Task: estimate the LDA on PBEsol geometries result for randomly placed Br atoms on Rh sites in Rh (Fm-3m) (2.9 per 100 lattice sites).
Answer: density of states at the Fermi level 1.2 states/(eV atom)

Task: estimate the HISS result for a C-for-O substitution in ferroelectric orthorhombic hafnium(IV) oxide (on the O site with 4 Hf neighbours at a mean 2.18 Å, net spin 0 μB at charge +4 and 1 μB at charge +3, in a metastable form at charge +4) (remark: it has rearranged away from the named sites; such barriers missed their lab check, and real ones can be far lower).
Answer: Marcus electron-capture barrier, q = +4 0.83 eV, E_b,p (classical, CC diagram, q = +3 before capture) 0.31 eV and Marcus activation energy for hole capture by the defect in charge state +3 0.24 eV

Task: estimate the HSE06-D3(BJ)//r²SCAN+rVV10 result for the reaction O-H* + Ga2Cl6 → O-Ga2Cl5* + HCl (first ligand exchange) on hydroxylated α-Al2O3(0001), with 15.3 bridging OH per nm² (1.37 nm² cell) (remark: not checked against measurements; a bond of the adsorbed molecule has already changed).
Answer: precursor-state adsorption energy before reaction (negative = bound) -2.73 eV

Q: What does r²SCAN ΔSCF on r²SCAN+rVV10 geometries give for an O atom (bonded to S, and to Si and Ti of the surface) of intact adsorbed SO2 on clean C54-TiSi2(001) slab (coverage 0.64 per nm²) (remark: not checked against measurements; the thin slab distorts; the surface is metastable, as it has a lower form; at best metastable, as a reacted form is lower)?
A: The O 1s binding energy shift relative to O bonded to S in gas-phase SO2 (work function of the adsorbate-free surface added) is -4.07 eV, the O 1s BE shift, initial-state part (adsorbate-free surface WF added, reference: O bonded to S in gas-phase SO2) is -0.32 eV and the electronic relaxation part of the work-function-corrected oxygen 1s XPS shift vs. O attached to S in SO2 vapour (Φ of the adsorbate-free surface added) is -3.75 eV.

Task: estimate the optB88-vdW//rev-vdW-DF2 result for adsorbed SiHI3 on the Ni-terminated δ-phase Ni2Si(100) slab (lattice parameters b < a < c) with a preadsorbed Si coverage of 15.3 nm⁻² (1.05 nm² cell) (remark: the same calculation in rev-vdW-DF2 missed its lab check on clean surfaces; an adsorbed state may be short-lived; it may split as it lands; the clean surface was searched harder than the layer; it binds differently on the clean surface).
Answer: change in adsorbate binding energy from the clean surface (positive = weakened, negative = strengthened) 1.42 eV

Task: estimate the rev-vdW-DF2 result for CHOH adsorbed on Mo(110) precovered with 1.8 CH2CHCHCH2 per nm² (1.12 nm² cell) (remark: this method missed its lab check on clean surfaces; an adsorbed state may be short-lived; the layer has a lower arrangement that the search missed).
Answer: change in adsorbate binding energy from the clean surface (positive = weakened, negative = strengthened) 0.09 eV

Q: What does r2SCAN give for Σ3 (111)[1-10] symmetric tilt grain-boundary diffusion of interstitial F in CsCl-type RhAl (remark: not checked against measurements)?
A: The migration energy along [1-10] is 1.07 eV, the migration energy along [11-2] is 1.07 eV, the lowest-direction migration energy relative to bulk is 0.41 eV and the migration barrier in the easiest direction minus the bulk's, plus the segregation energy is -1.58 eV.

Q: What does rev-vdW-DF2 give for OOH/Ru(0001) with 1.9 EtCp nm⁻² preadsorbed (1.59 nm² cell) (remark: an adsorbed state may be short-lived)?
A: The Bader charge on the adsorbate (net) is -0.60 e, the work function shift upon adsorption is 0.18 eV and the highest harmonic vibrational frequency of the adsorbate is 3093 1/cm.

Q: What does r2SCAN give for an ordinary bond between two Si atoms with extra F close to where SiO2 meets the (001) face of silicon (interface model 2) (1.9 Å into the Si from interface 1) (remark: one site in one model; a metastable level in HSE06; the passivant doesn't stay bonded at the defect; the defect moves or rebonds away from this site; its rebonding leaves an atom further out short of a bond; the same calculation in HSE06 missed its lab check)?
A: The (0/-1) charge transition level above the Si VBM is 0.60 eV.

Task: estimate the r2SCAN result for a Ga atom (bonded to 4 O; to 5 O without the defect; 3.92 Å from the defect) at interstitial H (charge -1; as a hydroxyl; nearest metals Zn at 2.4 Å, Ga at 2.4 Å, Ga at 2.4 Å, Ga at 2.5 Å and Ga at 2.7 Å) in amorphous oxide with a metal composition of In:Ga:Zn = 1:4:1 (remark: such values missed their lab check; a learned potential made the glass; metals trap two of the electrons, and in HSE06 such forms are almost never as stable as charge +1; includes a lasting rearrangement of the glass; the sign means little, as η is near 1).
Answer: nuclear quadrupole coupling constant C_Q of ⁷¹Ga 22.1 MHz and asymmetry η_Q of the quadrupole coupling tensor 0.95

Q: What does DD-RSH-CAM give for an Al-for-Nb substitution in B-diniobium pentoxide?
A: The (0/2−) thermodynamic transition level above the valence band edge is 1.98 eV and the (0/2−) thermodynamic transition level below the conduction band edge is 2.84 eV.

Task: estimate the r2SCAN result for a Zn atom (bonded to 3 O; to 4 O without the defect; 2.53 Å from the defect) at an O vacancy (charge +2; the missing O was bonded to 1 Ga and 3 Zn; nearest metals Zn at 2.3 Å, Zn at 2.4 Å, Zn at 2.5 Å, Ga at 3.1 Å and Zn at 3.4 Å) in amorphous Ga-Zn mixed oxide with a molar Ga-to-Zn ratio of 1:5 (remark: such values missed their lab check; a learned potential made the glass; includes a lasting rearrangement of the glass).
Answer: ⁶⁷Zn quadrupole coupling C_Q (eQV_zz/h) 59.3 MHz and asymmetry η_Q of the quadrupole coupling tensor 0.28